Calculated properties

orthorhombic Cu₂Sr₂O₅ (space group #55), [100] axis strained uniaxially by +2.4% / optB88-vdW+U / electronic density of states near the Fermi level (within about 0.4 eV) 0.467 states/eV per atom
orthorhombic Al₂Ga₃YN₆ (space group #21) / mBJ / directionally averaged hole effective mass (harmonic mean) 2.140 m_0
orthorhombic Pb₂BaTe₂Se (space group #71) / PET-OMat-S (machine-learned potential) / B0 36 GPa
IrGe2 (space group C2/m) / WC / electronic density of states near the Fermi level (within about 0.2 eV) 0.326 states/eV per atom
tetragonal calcium silicon nitride (CaSiN₂) (space group #122) / HSE06 / lattice parameter a 5.223 angstrom / c-axis length 7.031 angstrom / theoretical density 3.331 g cm⁻³ / average nearest-neighbor distance ⟨dNN⟩ 1.918 angstrom
monoclinic Al₂Fe₆PN (space group #12) / HSE06 / net magnetization 1.75 μB/atom
YLuCr2O8 (space group I-4m2), spins ferromagnetic / r²SCAN / V/N 13.0 Å^3/atom
tetragonal Al₂Rh₃Fe (space group #123), ε_biax = -2.4% in the (001) plane / rSCAN / electronic density of states near the Fermi level (within about 0.2 eV) 0.357 states/eV per atom / spin polarization near the Fermi level -31.34 % / maximum local spin moment 3.498 μ_B